First-principles data

[PBE0-D3(BJ)//ωB97X-D3(BJ)] gas-phase dissociative ionization e⁻ + Ni(CO)2(thf) → Ni(CO)2⁺ + THF + 2 e⁻, thf: tetrahydrofuran (remark: not checked against measurements; the double hybrid and the other functionals disagree): thermochemical reaction threshold ΔE(0 K) = 8.24 eV
[B2GP-PLYP-D3(BJ)//ωB97X-D3(BJ)] gas-phase dissociative ionization e⁻ + Hf(SiMe3)Cl3 → Hf(SiMe3)Cl2 + Cl⁺ + 2 e⁻ (remark: not checked against measurements): thermochemical reaction threshold ΔE(0 K) = 18.46 eV
[r2SCAN-D4//ωB97X-D3(BJ)] gas-phase ion-pair formation e⁻ + GeMe3(CH2Ph) → GeMe2(CH2Ph)⁺ + CH3⁻ + e⁻ (remark: not checked against measurements): thermochemical reaction threshold ΔE(0 K) = 9.30 eV
[B2GP-PLYP-D3(BJ)//ωB97X-D3(BJ)] gas-phase ion-pair formation e⁻ + HF → F⁻ + H⁺ + e⁻ (remark: not checked against measurements): thermochemical reaction threshold ΔE(0 K) = 15.90 eV
[CCSD(T)//ωB97X-D3(BJ)] reaction NO₃(g) + e⁻ → NO₂(g) + O⁻(g), parent molecule: the neutral radical of the nitrato ligand (remark: not checked against measurements): thermochemical reaction threshold ΔE(0 K) = 0.58 eV
[PBE0-D3(BJ)//ωB97X-D3(BJ)] the gas-phase dissociative electron attachment e⁻ + GeH3(OtBu) → GeH2(OtBu)⁻ + H (remark: not checked against measurements): thermochemical reaction threshold ΔE(0 K) = 1.63 eV
[CCSD(T)//ωB97X-D3(BJ)] gas-phase ion-pair formation e⁻ + InMe(nBu) → InMe⁻ + nBu⁺ (rearranged) + e⁻ (remark: not checked against measurements): thermochemical reaction threshold ΔE(0 K) = 7.87 eV
[PBE0-D3(BJ)//ωB97X-D3(BJ)] gas-phase dissociative electron attachment e⁻ + c-C4H8 → C4H7 (SMILES [CH]1CCC1) + H⁻, parent molecule: cyclobutane (remark: not checked against measurements): thermochemical reaction threshold ΔE(0 K) = 3.44 eV
[PBE0-D3(BJ)//ωB97X-D3(BJ)] the gas-phase dissociative ionization e⁻ + ZrF2Cl2 → ZrF2Cl⁺ + Cl + 2 e⁻ (remark: not checked against measurements): thermochemical reaction threshold ΔE(0 K) = 12.87 eV
[B2GP-PLYP-D3(BJ)//ωB97X-D3(BJ)] gas-phase ion-pair formation e⁻ + AlMe(NCO) → Al(NCO)⁺ + CH3⁻ + e⁻ (remark: not checked against measurements): thermochemical reaction threshold ΔE(0 K) = 10.56 eV
[PBE0-D3(BJ)//ωB97X-D3(BJ)] the gas-phase ion-pair formation e⁻ + HfMeF3 → HfMeF2⁺ + F⁻ + e⁻ (remark: not checked against measurements): thermochemical reaction threshold ΔE(0 K) = 11.02 eV
[r2SCAN-D4//ωB97X-D3(BJ)] CClBr₂⁺ + Br + 2e⁻ channel in electron ionization of gaseous CClBr₃: thermochemical reaction threshold ΔE(0 K) = 9.96 eV
[CCSD(T)//ωB97X-D3(BJ)] gas-phase electron-impact dissociative ionization GeH₃(OH) + e⁻ → OH⁺ + GeH₃ + 2e⁻ (remark: not checked against measurements): thermochemical reaction threshold ΔE(0 K) = 17.20 eV
[B2GP-PLYP-D3(BJ)//ωB97X-D3(BJ)] CFCl₂⁺ + H + 2e⁻ channel in electron ionization of gaseous CHFCl₂ (remark: this method's mean absolute error is over its lab check's limit): thermochemical reaction threshold ΔE(0 K) = 12.21 eV
[r2SCAN-D4//ωB97X-D3(BJ)] gas-phase dissociative ionization e⁻ + PhEt → CH2Ph + CH3⁺ + 2 e⁻, parent molecule: ethylbenzene: thermochemical reaction threshold ΔE(0 K) = 13.04 eV
[PBE0-D3(BJ)//ωB97X-D3(BJ)] ion-pair production in the gas phase (e + GaBr₃(C₂H₄) → GaBr₂(C₂H₄)⁺ + Br⁻ + e) (remark: not checked against measurements): thermochemical reaction threshold ΔE(0 K) = 7.17 eV
[CCSD(T)//ωB97X-D3(BJ)] gas-phase dissociative ionization e⁻ + AlH2(NHMe) → AlH2 + NHMe⁺ (rearranged) + 2 e⁻ (remark: not checked against measurements): thermochemical reaction threshold ΔE(0 K) = 10.33 eV
[PBE0-D3(BJ)//ωB97X-D3(BJ)] gas-phase dissociative ionization e⁻ + PEt2 → PEt⁺ + C2H5 + 2 e⁻ (remark: not checked against measurements): thermochemical reaction threshold ΔE(0 K) = 10.79 eV
[PBE0-D3(BJ)//ωB97X-D3(BJ)] gas-phase dissociative ionization e⁻ + nOctSH → CH3CH2CH2CH2CH2CH2CH2CH2S⁺ (rearranged) + H + 2 e⁻, parent molecule: 1-octanethiol (remark: not checked against measurements): thermochemical reaction threshold ΔE(0 K) = 10.09 eV
[PBE0-D3(BJ)//ωB97X-D3(BJ)] gas-phase dissociative electron attachment e⁻ + SnH2(NHMe2) → SnH(NHMe2) + H⁻ (remark: not checked against measurements): thermochemical reaction threshold ΔE(0 K) = 2.08 eV
[PBE0-D3(BJ)//ωB97X-D3(BJ)] the gas-phase dissociative ionization e⁻ + BMe(OMe) → B(OMe)⁺ + CH3 + 2 e⁻ (remark: not checked against measurements): thermochemical reaction threshold ΔE(0 K) = 11.43 eV
[CCSD(T)//ωB97X-D3(BJ)] fragmentation of a free IrCl molecule into the Ir⁻ anion and atomic chlorine upon electron capture (remark: not checked against measurements; includes a large, rough spin-orbit shift): thermochemical reaction threshold ΔE(0 K) = 1.80 eV
[PBE0-D3(BJ)//ωB97X-D3(BJ)] H atom elimination from CHF₂Br upon gas-phase electron capture to leave the CF₂Br⁻ anion (remark: not checked against measurements): thermochemical reaction threshold ΔE(0 K) = 2.03 eV
[PBE0-D3(BJ)//ωB97X-D3(BJ)] gas-phase dissociative electron attachment e⁻ + BEt → B⁻ + C2H5 (remark: not checked against measurements): thermochemical reaction threshold ΔE(0 K) = 3.22 eV
[r2SCAN-D4//ωB97X-D3(BJ)] gas-phase dissociative ionization e⁻ + MoCl4(NCMe)2 → MoCl4(NCMe) + MeCN⁺ + 2 e⁻, NCMe: acetonitrile (remark: not checked against measurements): thermochemical reaction threshold ΔE(0 K) = 12.26 eV
[ωB97M-V//ωB97X-D3(BJ)] reaction AsH₂(OH)(g) + e⁻ → AsH(OH)(g) + H⁻(g) (remark: not checked against measurements): thermochemical reaction threshold ΔE(0 K) = 2.14 eV
[ωB97M-V//ωB97X-D3(BJ)] the gas-phase dissociative electron attachment e⁻ + CH2SiH3 → SiH2CH2⁻ + H, parent molecule: silylmethyl radical (remark: not checked against measurements): thermochemical reaction threshold ΔE(0 K) = 2.27 eV
[CCSD(T)//ωB97X-D3(BJ)] ion-pair production in the gas phase (e + GeFBr₂ → GeBr₂⁺ + F⁻ + e) (remark: not checked against measurements): thermochemical reaction threshold ΔE(0 K) = 9.59 eV
[CCSD(T)//ωB97X-D3(BJ)] gas-phase dissociative ionization e⁻ + BMe2(AsH3) → BMe(AsH3)⁺ + CH3 + 2 e⁻ (remark: not checked against measurements; the neutral has a lower form): thermochemical reaction threshold ΔE(0 K) = 10.10 eV
[PBE0-D3(BJ)//ωB97X-D3(BJ)] the gas-phase dissociative ionization e⁻ + PH2Et → PH2⁺ + C2H5 + 2 e⁻ (remark: not checked against measurements): thermochemical reaction threshold ΔE(0 K) = 12.84 eV
[ωB97M-V//ωB97X-D3(BJ)] gas-phase dissociative electron attachment e⁻ + Zr(MeCp)2Me(OMe) → Zr(MeCp)2(OMe)⁻ + CH3 (remark: not checked against measurements): thermochemical reaction threshold ΔE(0 K) = 2.47 eV
[r2SCAN-D4//ωB97X-D3(BJ)] gas-phase dissociative electron attachment e⁻ + InMe(OH) → In(OH)⁻ + CH3 (remark: not checked against measurements): thermochemical reaction threshold ΔE(0 K) = 0.43 eV